Simulation summary

Calculations on BaIr2S4 in P21/m with evGW0 from r2SCAN yield a least direct gap by evGW0 of 2.18 eV.

Calculations on the (001) surface of Nb3Si5As in C2 with the study of adsorption in HSE06 (starting from r2SCAN+rVV10's structures) yield an adsorption energy of H by HSE06 of -0.42 eV.